Calculated properties

1. Zn2PtO4 (Imma), temperature: 300: Boltzmann equation in the hybrid HSE06 average κ_L at 300 K (HSE06, BTE) 19.72 W/mK, min. principal κ_L (300 K, BTE, HSE06) 14.18 W/mK, HSE06 Boltzmann-transport lattice thermal conductivity anisotropy (highest/lowest direction) at 300 K 1.97, mean frequency-normalised phonon linewidth at 300 K from HSE06 Boltzmann transport 1.48 %, off-diagonal share of the lattice thermal conductivity at 300 K in an HSE06 BTE calculation 1.70 %
2. CuORb (No. 139), temperature: 300: Boltzmann equation in the hybrid HSE06 average κ_L at 300 K (HSE06, BTE) 1.46 W/mK, min. principal κ_L (300 K, BTE, HSE06) 1.45 W/mK, HSE06 Boltzmann-transport lattice thermal conductivity anisotropy (highest/lowest direction) at 300 K 1.02, mean relative phonon linewidth at 300 K (HSE06) 4.1 %, relative coherence contribution to the lattice thermal conductivity at 300 K (HSE06) 12 %
3. rhombohedral LN (No. 161), temperature: 300: Boltzmann equation in the hybrid HSE06 average κ_L at 300 K (HSE06, BTE) 4.03 W/mK, min. principal κ_L (300 K, BTE, HSE06) 3.57 W/mK, HSE06 Boltzmann-transport lattice thermal conductivity anisotropy (highest/lowest direction) at 300 K 1.39, mean frequency-normalised phonon linewidth at 300 K from HSE06 Boltzmann transport 3.50 %, off-diagonal share of the lattice thermal conductivity at 300 K in an HSE06 BTE calculation 12.00 %; vs experiment: thermal conductivity = 4.6 W/(m K)
4. delafossite copper scandium oxide (No. 166), temperature: 300, grain: 20: Boltzmann equation in the hybrid HSE06 average κ_L at 300 K (HSE06, BTE) 32.30 W/mK, min. principal κ_L (300 K, BTE, HSE06) 24.91 W/mK, HSE06 Boltzmann-transport lattice thermal conductivity anisotropy (highest/lowest direction) at 300 K 1.89, mean frequency-normalised phonon linewidth at 300 K from HSE06 Boltzmann transport 1.18 %, off-diagonal share of the lattice thermal conductivity at 300 K in an HSE06 BTE calculation 0.46 %, directionally averaged HSE06 κ_L at 300 K with 20 nm grains 8.6 W/mK
5. B2Be2O5 (No. 44), temperature: 300: Boltzmann equation in the hybrid HSE06 average κ_L at 300 K (HSE06, BTE) 89.54 W/mK, min. principal κ_L (300 K, BTE, HSE06) 50.39 W/mK, HSE06 Boltzmann-transport lattice thermal conductivity anisotropy (highest/lowest direction) at 300 K 3.16, mean frequency-normalised phonon linewidth at 300 K from HSE06 Boltzmann transport 0.45 %, off-diagonal share of the lattice thermal conductivity at 300 K in an HSE06 BTE calculation 0.39 %
6. Ge4Si2Sn (No. 2), temperature: 300: Boltzmann equation in the hybrid HSE06 average κ_L at 300 K (HSE06, BTE) 26.40 W/mK, min. principal κ_L (300 K, BTE, HSE06) 25.66 W/mK, HSE06 Boltzmann-transport lattice thermal conductivity anisotropy (highest/lowest direction) at 300 K 1.06, mean relative phonon linewidth at 300 K (HSE06) 0.4 %, relative coherence contribution to the lattice thermal conductivity at 300 K (HSE06) 1.00 %